## α-quartz SiO2, (As_Si–C_Si) defect complex, charge 0, spin 1/2, about C1 symmetry, nucleus: Si with 4 O at 1.61 to 1.62 Å, 3.18 Å from the atom with the most spin
HSE06 results
remark: this charge is never the stable one; the isotropic part lacks core polarization
²⁹Si a_iso: -3.22 MHz
anisotropic ²⁹Si hyperfine constant b (A∥ = a + 2b): -1.95 MHz

## am-InGaZnO4, O atom (bonded to 2 In and 1 Zn; 3.45 Å from the defect) at an O vacancy holding one H (charge +1; as H on metal; the missing O was bonded to 2 Ga and 2 Zn; nearest metals Zn at 1.7 Å, Ga at 1.7 Å, Ga at 2.3 Å, Zn at 2.6 Å and Zn at 3.6 Å)
r²SCAN results
remark: such values missed their lab check; a learned potential made the glass
nuclear quadrupole coupling constant C_Q of ¹⁷O: 4.36 MHz
η (EFG): 0.66